Simulation summary

Fm-3m PrN(100) on P-3m1 HfS2(0001) by r2SCAN+rVV10 -> work of separation W$_{sep}$ 0.65 J/m², closest atomic contact across the interface 3.06 Å, interface dipole -1.83 eV
Ca$_5$Sb$_3$ on a SiGe(001) substrate by r²SCAN -> γ$_{int}$ 0.25 J/m²
In$_2$Si$_2$O$_7$(110) [C2/m] with a SrTiN$_2$(001) [P4/nmm] overlayer by r2SCAN+rVV10 -> work of separation W$_{sep}$ 1.10 J/m², closest atomic contact across the interface 2.28 Å, interface dipole -2.67 eV
Sc$_5$Si$_3$ on a Si(110) substrate, with interfacial In by r2SCAN with HSE06 band edges (remark: this method failed its lab check) -> n-type SBH 0.26 eV, p-type SBH 0.86 eV
Ti$_2$AlC on an AlGaN$_2$(10$\bar{1}$0) substrate by r²SCAN -> γ$_{int}$ -1.34 J/m²
BaNbO$_3$(110) [Pm$\bar{3}$m]/CuGaSe$_2$(110) [I$\bar{4}$2d] by r2SCAN+rVV10 with HSE06 band edges (remark: this method failed a lab check: a barrier's change between two metals on one substrate) -> n-type SBH 0.01 eV, p-type SBH 1.35 eV
Hg0.375Cd0.625S0.0625Se0.9375/CdS on ZnTe(110) by HSE06 + SOC -> conduction band lineup (CdS measured from Hg$_{0.375}$Cd$_{0.625}$S$_{0.0625}$Se$_{0.9375}$) 0.410 eV, valence band lineup (Hg$_{0.375}$Cd$_{0.625}$S$_{0.0625}$Se$_{0.9375}$ measured from CdS) 0.624 eV, calculated bandgap of Hg$_{0.375}$Cd$_{0.625}$S$_{0.0625}$Se$_{0.9375}$ 0.737 eV, calculated bandgap of CdS 1.770 eV
Pm-3m Sr3SnO(110) on F-43m ZnSe(110) by r2SCAN+rVV10 -> closest atomic contact across the interface 2.46 Å, interface dipole -2.17 eV
Hf$_2$Si(101) [I4/mcm]/AlInN$_2$(110) [Pmc2$_1$] [wurtzite (10-10)] by r2SCAN+rVV10 with HSE06 band edges (remark: this method failed a lab check: a barrier's change between two metals on one substrate) -> n-type SBH 0.01 eV, p-type SBH 2.50 eV
FePt(100) [P4/mmm]/BAsO$_4$(100) [I$\bar{4}$] by r2SCAN+rVV10 with HSE06 band edges (remark: this method failed a lab check: a barrier's change between two metals on one substrate) -> n-type SBH 2.12 eV, p-type SBH 4.62 eV
PbZrO3/PbZr0.25Sn0.75O3 on PrScO3(001) by a dielectric-dependent hybrid + SOC -> valence band lineup (PbZrO$_3$ measured from PbZr$_{0.25}$Sn$_{0.75}$O$_3$) 0.386 eV, calculated bandgap of PbZrO$_3$ 3.365 eV, calculated bandgap of PbZr$_{0.25}$Sn$_{0.75}$O$_3$ 3.399 eV
MoNi4 on AlN(0001) by r2SCAN with HSE06 band edges (remark: this method failed its lab check) -> n-type SBH 2.70 eV, p-type SBH 2.90 eV
ZrMo$_2$(100) [Fd$\bar{3}$m]/MgSe(100) [Fm$\bar{3}$m] by r2SCAN+rVV10 with HSE06 band edges (remark: this method failed a lab check: a barrier's change between two metals on one substrate) -> n-type SBH 0.68 eV, p-type SBH 1.86 eV
Zn$_2$PN$_3$(100) [Cmc2$_1$] with a TiAl$_3$(112) [I4/mmm] overlayer by r2SCAN+rVV10 -> closest atomic contact across the interface 2.01 Å, interface dipole 0.68 eV
SrBi$_2$Ta$_2$O$_9$(100) [Cmc2$_1$] with a BaCO$_3$(101) [Pnma] overlayer by r2SCAN+rVV10 -> closest atomic contact across the interface 2.44 Å
SrBi$_2$O$_4$(100) [C2/m] with a Ru$_2$Si(010) [Pnma] overlayer by r2SCAN+rVV10 (remark: this method failed a lab check: work of separation) -> work of separation W$_{sep}$ 1.01 J/m²
RbHoO$_2$(0001) [R$\bar{3}$m] with a Cr(111) [Im$\bar{3}$m] overlayer by r2SCAN+rVV10 (remark: this method failed a lab check: work of separation) -> work of separation W$_{sep}$ 0.32 J/m²
AgInSe$_2$(110) [I$\bar{4}$2d] with an InP(110) [F$\bar{4}$3m] overlayer by r2SCAN+rVV10 -> ideal work of separation 1.26 J/m², minimum atom–atom separation across the interface 2.41 Å, interface dipole -0.27 eV
TiN(001) on CdF2(111) (fluorite structure) by r2SCAN+rVV10 with HSE06 band edges -> n-type SBH 0.13 eV
LaCuOS(001) [P4/nmm] with a CuScS$_2$(11$\bar{2}$0) [P3m1] overlayer by r2SCAN+rVV10 -> work of separation W$_{sep}$ 1.13 J/m², closest atomic contact across the interface 2.22 Å, interface dipole 0.28 eV
ZrS$_2$(0001) [P$\bar{3}$m1] with a ZnTiO$_3$(0001) [R$\bar{3}$] overlayer by r2SCAN+rVV10 with HSE06 band edges -> valence band lineup (ZnTiO$_3$ measured from ZrS$_2$) 0.41 eV, conduction band lineup (ZnTiO$_3$ measured from ZrS$_2$) 3.50 eV
interface between Cr(110) and Hf-terminated orthorhombic perovskite-type SrHfO$_3$(010) by r2SCAN+rVV10 -> metal–substrate distance 1.62 Å
InSb$_{0.625}$P$_{0.375}$/InSb interface on In$_{0.75}$Ga$_{0.25}$Sb(001) by HSE06 + SOC -> conduction band lineup (InSb measured from InSb0.625P0.375) 0.253 eV, valence band lineup (InSb0.625P0.375 measured from InSb) -0.212 eV, calculated bandgap of InSb0.625P0.375 0.065 eV, calculated bandgap of InSb 0.105 eV
Sr in Au by r²SCAN -> composition dependence of the stacking fault energy ∂γ$_{SFE}$/∂c -3.983 mJ/m² per at.%, stacking-fault formation energy per unit area in the pure metal 32.428 mJ/m², misfit volume ΔV 14.754 Å3
Y_Ti substitutional defect at the interface between TiSi(001) and Si(111), 1.95×10¹⁴ per cm² by r²SCAN (remark: the contact is strongly strained; an idealized interface; this method failed its lab check) -> ΔE (interstitial in Si bulk minus main interface site) 4.40 eV, ΔE vs. main interface site (Ti site, TiSi atomic layer 1) 0.00 eV, relative energy (Ti site in the 2nd atomic layer of TiSi vs. main interface site) 0.31 eV, relative energy (substituting for Ti in atomic layer 3 of TiSi, vs. main interface site) 0.84 eV, relative energy (Ti site in bulk-like TiSi vs. main interface site) 0.72 eV
GeSb$_2$Te$_4$(0001) [R$\bar{3}$m] with a ZrO$_2$(100) [Pca2$_1$] overlayer by r2SCAN+rVV10 -> work of separation W$_{sep}$ 0.34 J/m², closest atomic contact across the interface 3.08 Å, interface dipole 0.66 eV
PtSn$_2$ on a diamond(111) substrate by r²SCAN -> γ$_{int}$ 3.85 J/m²
Si/Ge$_{0.84375}$Si$_{0.15625}$ interface on Si$_{0.75}$Ge$_{0.25}$(110) by HSE06 + SOC -> conduction band lineup (Ge0.84375Si0.15625 measured from Si) 0.315 eV, valence band lineup (Si measured from Ge0.84375Si0.15625) -0.786 eV, calculated bandgap of Si 1.052 eV, calculated bandgap of Ge0.84375Si0.15625 0.581 eV
Ca(111) [Fm$\bar{3}$m]/Cu$_2$CdSiSe$_4$(010) [Pmn2$_1$] by r2SCAN+rVV10 with HSE06 band edges (remark: this method failed a lab check: a barrier's change between two metals on one substrate) -> n-type SBH 0.50 eV, p-type SBH 1.07 eV
crystalline IrMo in contact with HfO$_2$, with 4.5 interfacial O atoms per nm² by r²SCAN (remark: a learned potential made the glass) -> metal work function after separation from the dielectric 5.537 eV, W$_{sep}$ (unrelaxed) 2.375 J/m²
TaNi$_3$ on a SiGe(001) substrate by r²SCAN -> γ$_{int}$ 0.66 J/m²
Al0.875Ga0.125As0.5625P0.4375/GaP0.3125As0.6875 interface on GaP0.3125As0.6875(001) by HSE06 + SOC -> conduction band lineup (GaP0.3125As0.6875 measured from Al0.875Ga0.125As0.5625P0.4375) 0.274 eV, valence band lineup (Al0.875Ga0.125As0.5625P0.4375 measured from GaP0.3125As0.6875) -0.574 eV, calculated bandgap of Al$_{0.875}$Ga$_{0.125}$As$_{0.5625}$P$_{0.4375}$ 2.016 eV, calculated bandgap of GaP0.3125As0.6875 1.716 eV